Computed values

According to r²SCAN+DMFT at 600 K, paramagnetic, N1 O1 Ti2 (#123) has a mass enhancement by DMFT of 1.33, an electronic heat capacity coefficient γ by DMFT, per formula unit of 6.7 mJ/(mol K²), an instantaneous local moment by DMFT of 1.498 μB, a lasting local moment by DMFT of 0.19 μB and a paramagnet's gap by DMFT of 0.0 eV.